Calculated properties

With r2SCAN+rVV10, we obtain for the reaction O-H* + MoCl5 → O-MoCl4* + HCl at a full inhibitor layer of (dimethylamino)trimethylsilane (bound by SiMe3(NMe2) + H* → SiC3H9* + C2H7N; 2.5 per nm²), less one molecule per cell, on α-cristobalite SiO2(101) with 4.9 single silanols per nm² (1.63 nm² cell) (remark: an unconfirmed saddle) a Bader charge of the reacting Mo atom at the transition state of 2.23 e and a Bader charge of the reacting Cl atom at the transition state of -0.60 e.
With transition-state theory on optB88-vdW//r2SCAN+rVV10, we obtain for RuO4 adsorbed on a full inhibitor layer of butyltrihydroxysilane (bound by Si(nBu)(OH)3 → SiC4H11O3* + ½ H2; 5.6 per nm²) on TiN(100) (clean surface) (1.78 nm² cell, gas at 10 Pa) (remark: not checked against measurements; with estimated vibrations) a log10 of the equilibrium fractional coverage by the intact molecule, ignoring reactions (250 °C) of -6.1.
Calculations on the reaction Ru(dmbd)(CO)3 → Ru(dmbd)(CO)2* + CO (Ru(dmbd)(CO)3 = tricarbonyl(2,3-dimethylbutadiene)ruthenium) on H-terminated Si(110) (one H per top-layer Si atom) (1.25 nm² cell, gas at 10 Pa) with transition-state theory on ωB97M-V//r2SCAN+rVV10 (remark: r2SCAN+rVV10 missed its lab check on sticking probabilities) yield a Arrhenius activation energy of the reaction from the adsorbed state (250 °C) of 1.48 eV, a log10 of the rate constant of the reaction from the adsorbed state in s⁻¹ (250 °C) of -0.9, a log10 of the reverse rate constant in s⁻¹ (250 °C) of 6.2 and a log10 of the reaction probability per collision (250 °C) of -14.4.
Calculations on the reaction 2 SiC4H11O3* → Si2C4H13O6* + C4H9* at a full inhibitor layer of butyltrihydroxysilane (bound by Si(nBu)(OH)3 → SiC4H11O3* + ½ H2; 5.2 per nm²) on bare Mo(110) (1.54 nm² cell) with r2SCAN+rVV10 (remark: this method missed its lab check on layers' densities and losses; from a constrained structure, not a true saddle) yield an activation barrier of 2.59 eV.